At the r²SCAN+U level, Bi1 Ca2 Mn1 O6 (Cmc21, No. 36) shows an electrons per atom (filled shells, O 2p) of 5.0 and a band centre from the valence band top (filled shells, O 2p) of -2.88 eV.

According to r²SCAN+U+rVV10, KCaMnCl6 (C2/c) has an electrons per atom (filled shells, K 3p) of 6.0, a band centre from the valence band top (filled shells, K 3p) of -11.67 eV, an electrons per atom (filled shells, Mn 3d) of 5.0, a band centre from the valence band top (filled shells, Mn 3d) of -3.80 eV, an electrons per atom (filled shells, Cl 3p) of 5.6 and a band centre from the valence band top (filled shells, Cl 3p) of -1.90 eV.

According to r2SCAN meta-GGA, Ca1 Rh1 Sb1 (Pnma, No. 62) has an electrons per atom (filled shells, Rh 4d) of 8.7, a band centre from the Fermi level (filled shells, Rh 4d) of -2.18 eV, an electrons per atom (filled shells, Sb 5s) of 1.6, a band centre from the Fermi level (filled shells, Sb 5s) of -9.92 eV, an electrons per atom (filled shells, Sb 5p) of 3.9 and a band centre from the Fermi level (filled shells, Sb 5p) of -3.32 eV.

At the r²SCAN+rVV10 level, Bi3 Br1 Se4 (C2/m, No. 12) shows an electrons per atom (filled shells, Bi 6s) of 1.9, a band centre from the valence band top (filled shells, Bi 6s) of -10.22 eV, an electrons per atom (filled shells, Bi 6p) of 2.3, an electrons per atom (filled shells, Se 4p) of 4.5, a band centre from the valence band top (filled shells, Se 4p) of -2.10 eV and an electrons per atom (filled shells, Br 4p) of 5.5.

At the r2SCAN meta-GGA level, Mn1 Pd2 Zn1 (Pmmm, No. 47) shows an electrons per atom (filled shells, Mn 3d) of 5.4, a band centre from the Fermi level (filled shells, Mn 3d) of -3.57 eV, an electrons per atom (filled shells, Pd 4d) of 9.5, a band centre from the Fermi level (filled shells, Pd 4d) of -3.58 eV, an electrons per atom (filled shells, Zn 3d) of 10 and a band centre from the Fermi level (filled shells, Zn 3d) of -7.64 eV.

At the r2SCAN meta-GGA level, Ga1 Ir2 Mn4 Si1 (P-4m2, No. 115) shows an electrons per atom (filled shells, Ga 4p) of 2.7, a band centre from the Fermi level (filled shells, Ga 4p) of -4.14 eV, an electrons per atom (filled shells, Si 3p) of 3.2 and a band centre from the Fermi level (filled shells, Si 3p) of -4.88 eV.

At the r²SCAN+rVV10 level, In1 N1 Sn1 Sr2 (P21/m, No. 11) shows an electrons per atom (filled shells, Sn 5p) of 3.6, a band centre from the Fermi level (filled shells, Sn 5p) of -2.03 eV, an electrons per atom (filled shells, N 2p) of 4.6 and a band centre from the Fermi level (filled shells, N 2p) of -2.60 eV.

At the r2SCAN meta-GGA level, Ca1 Ge2 Pd1 Zn1 (I-4m2, No. 119) shows an electrons per atom (filled shells, Pd 4d) of 9.4, a band centre from the Fermi level (filled shells, Pd 4d) of -3.34 eV, an electrons per atom (filled shells, Zn 3d) of 10, a band centre from the Fermi level (filled shells, Zn 3d) of -7.60 eV, an electrons per atom (filled shells, Ge 4s) of 1.5 and a band centre from the Fermi level (filled shells, Ge 4s) of -8.94 eV.

According to r2SCAN meta-GGA, NiRu5Ga6 (Immm) has an electrons per atom (filled shells, Ga 4p) of 2.0 and a band centre from the Fermi level (filled shells, Ga 4p) of -4.07 eV.

According to r²SCAN+U, Al1 Mo1 O6 Sc2 (R3, No. 146) has an electrons per atom (filled shells, O 2p) of 5.0 and a band centre from the valence band top (filled shells, O 2p) of -3.62 eV.

At the r²SCAN+rVV10 level, C6H6Br3N (P21/m) shows an electrons per atom (filled shells, C 2p) of 2.7, a band centre from the valence band top (filled shells, C 2p) of -4.92 eV, an electrons per atom (filled shells, H 1s) of 0.6, a band centre from the valence band top (filled shells, H 1s) of -6.73 eV, an electrons per atom (filled shells, N 2p) of 3.9 and a band centre from the valence band top (filled shells, N 2p) of -8.36 eV.

According to r2SCAN meta-GGA, HfZrTiNi3PdAs4 (Pm) has an electrons per atom (filled shells, Hf 5d) of 3.2, a band centre from the Fermi level (filled shells, Hf 5d) of -3.33 eV, an electrons per atom (filled shells, Zr 4d) of 3.1, a band centre from the Fermi level (filled shells, Zr 4d) of -3.12 eV, an electrons per atom (filled shells, Ti 3d) of 3.0 and a band centre from the Fermi level (filled shells, Ti 3d) of -2.34 eV.

According to r2SCAN meta-GGA, Au2 Ba1 In1 Zn2 (P-3m1, No. 164) has an electrons per atom (filled shells, In 5s) of 1.6, a band centre from the Fermi level (filled shells, In 5s) of -5.60 eV, an electrons per atom (filled shells, In 5p) of 2.9 and a band centre from the Fermi level (filled shells, In 5p) of -3.46 eV.

At the r2SCAN meta-GGA level, Sc8 Y1 (I4/mmm, No. 139) shows an electrons per atom (filled shells, Y 4d) of 2.3, a band centre from the Fermi level (filled shells, Y 4d) of -1.07 eV, an electrons per atom (filled shells, Sc 3d) of 1.8 and a band centre from the Fermi level (filled shells, Sc 3d) of -0.92 eV.

At the r²SCAN+rVV10 level, Br6 Cs2 K1 Y1 (P21/c, No. 14) shows an electrons per atom (filled shells, Cs 5p) of 6.0, a band centre from the valence band top (filled shells, Cs 5p) of -6.27 eV, an electrons per atom (filled shells, K 3p) of 6.0, a band centre from the valence band top (filled shells, K 3p) of -11.48 eV, an electrons per atom (filled shells, Y 4d) of 1.7 and an electrons per atom (filled shells, Br 4p) of 5.6.

According to r2SCAN meta-GGA, K3 O4 Tc1 (Pmn21, No. 31) has an electrons per atom (filled shells, K 3p) of 5.9, a band centre from the valence band top (filled shells, K 3p) of -14.09 eV, an electrons per atom (filled shells, Tc 4d) of 4.6, a band centre from the valence band top (filled shells, Tc 4d) of -4.89 eV, an electrons per atom (filled shells, O 2p) of 4.9 and a band centre from the valence band top (filled shells, O 2p) of -3.94 eV.